Computed values

[HSE06] KLuZnSe3 [Cmcm, orthorhombic]: computed direct band gap = 3.13 eV, D_calc = 5.22 g/cm³, energy relative to competing phases = 16 meV atom⁻¹